GaN by DFT-LDA => B0 199 GPa; vs lab value: bulk modulus 180 GPa
CuZnO2 [P3m1] by MACE-MPA-0 (machine-learned potential) => B0 126 GPa
Cu2InAlO4 [P-3m1] by RPBE => B0 127 GPa
InScO3 [R-3c] by DFT (PBEsol) => B0 156 GPa